At the DFT-r2SCAN level, a neutral Al-site vacancy (V_{Al}) (site 1 of 3) in MoRu4Al3 in P4/mmm (supercell of 32 atoms) shows an average outward relaxation of the first-neighbor shell around the defect of -0.027 Å and a maximum atomic displacement in the host lattice of 0.056 Å.
According to DFT-r2SCAN, a neutral V-on-Hf antisite (site 2 of 2) in Hf4VC5 in R-3m (30-atom cell) has an average outward relaxation of the first-neighbor shell around the defect of -0.080 Å and a maximum atomic displacement in the host lattice of 0.096 Å.
According to DFT-r2SCAN, a neutral Ge-on-Si antisite defect (Ge_{Si}) (next to 4 Si) in SnGe2Si5 in P-42m (supercell of 32 atoms) has an average outward relaxation of the first-neighbor shell around the defect of 0.039 Å and a maximum atomic displacement in the host lattice of 0.039 Å.
At the DFT-r2SCAN level, a neutral P-site vacancy (V_{P}) (site 3 of 4) in In3Al3P4Sb2 in P1 (supercell of 48 atoms) shows an average outward relaxation of the first-neighbor shell around the defect of -0.314 Å and a maximum atomic displacement in the host lattice of 0.747 Å.